First-principles data

Compound; Symmetry; System; Functional; Result
L10 IrV; P4/mmm; (101) face, 8.7 Å film; r²SCAN+D3(BJ)-ATM; density of states N(E) averaged over approximately EF ± 0.2 eV 0.796 states/eV per atom
ordered AgTe₀.₅S₀.₅; Cmc2₁; (100) face, 6.7 Å film; r2SCAN; "⟨dNN⟩ 2.492 Å; distance between the top and bottom atomic planes of the slab 5.348 Å; smallest interatomic separation 2.427 Å"